| Compound | Case | Method | Remark | Total electron-impact ionization cross section at 100 eV [Å²] | Total electron-impact ionization cross section at 200 eV [Å²] | Total electron-impact ionization cross section at 500 eV [Å²] | Total electron-impact ionization cross section at 1000 eV [Å²] |
|---|---|---|---|---|---|---|---|
| gaseous RhO(OH)2 | name: dihydroxooxorhodium | binary-encounter-Bethe (BEB) theory on G0W0 levels//ωB97X-D3(BJ) | not checked against measurements | 11.0 | 9.43 | 5.93 | 3.69 |
| gaseous HfCl(OH)3 | name: chlorotrihydroxohafnium | binary-encounter-Bethe (BEB) theory on G0W0 levels//ωB97X-D3(BJ) | not checked against measurements | 13.7 | 11.3 | 6.81 | 4.18 |
| gaseous In(OH)3 | name: trihydroxoindium | binary-encounter-Bethe (BEB) theory on G0W0 levels//ωB97X-D3(BJ) | not checked against measurements | 10.3 | 8.98 | 5.73 | 3.60 |
| gaseous AsCl2(OiPr) | name: dichloro(isopropoxy)arsine | binary-encounter-Bethe (BEB) theory on G0W0 levels//ωB97X-D3(BJ) | not checked against measurements | 19.9 | 15.6 | 9.07 | 5.47 |
| gaseous CrO2Br | name: bromodioxochromium | binary-encounter-Bethe (BEB) theory on G0W0 levels//ωB97X-D3(BJ) | not checked against measurements | 9.92 | 8.34 | 5.17 | 3.21 |
| gaseous NbF5(py) | name: pentafluoro(pyridine)niobium | binary-encounter-Bethe (BEB) theory on G0W0 levels//ωB97X-D3(BJ) | not checked against measurements | 21.9 | 19.0 | 12.0 | 7.49 |
| gaseous ScCl2(OtBu) | name: (tert-butoxo)dichloroscandium | binary-encounter-Bethe (BEB) theory on G0W0 levels//ωB97X-D3(BJ) | not checked against measurements | 22.7 | 18.0 | 10.5 | 6.38 |
| gaseous SiH3(CH2SiMe3) | name: (trimethylsilylmethyl)silane | binary-encounter-Bethe (BEB) theory on G0W0 levels//ωB97X-D3(BJ) | not checked against measurements | 19.6 | 14.9 | 8.49 | 5.07 |
| gaseous SiHF2I | name: difluoroiodosilane | binary-encounter-Bethe (BEB) theory on G0W0 levels//ωB97X-D3(BJ) | not checked against measurements | 9.62 | 7.75 | 4.64 | 2.84 |
| gaseous BCl | name: boron monochloride | binary-encounter-Bethe (BEB) theory on G0W0 levels//ωB97X-D3(BJ) | not checked against measurements | 4.96 | 3.79 | 2.16 | 1.29 |
| gaseous FeO(OH)2 | name: dihydroxooxoiron | binary-encounter-Bethe (BEB) theory on G0W0 levels//ωB97X-D3(BJ) | not checked against measurements | 9.12 | 8.16 | 5.34 | 3.40 |
| gaseous NbCl5(C2H4) | name: pentachloro(ethylene)niobium | binary-encounter-Bethe (BEB) theory on G0W0 levels//ωB97X-D3(BJ) | not checked against measurements | 26.2 | 20.3 | 11.6 | 6.99 |